According to r2SCAN+rVV10, MnWCl7 (space group P42/mmc) has a volume of 27.6 Å³ per atom.
At the optB86b-vdW level, W3TeSe5 (space group Cm) shows a volume of 21.6 Å³ per atom.